Compound & Symmetry & System & Theory & Result \\
\hline
In$_5$P$_4$Sb & Cm & point defect $\mathrm{Sb_{In}}^{×}$ (site 4 of 5), 30-atom simulation cell & HSE06 & calculated widest band gap in the vicinity of the Fermi level 0.571 eV; calculated ε(lowest unoccupied) − ε(highest occupied) 0.571 eV \\
Co$_3$Ni$_5$Cu$_2$ & P3m1 & - & r2SCAN & average DOS within approximately ±0.4 eV of the Fermi level 0.911 states/eV per atom; spin polarization P close to the Fermi level -70.14 %; maximum local spin moment 2.053 μ_B \\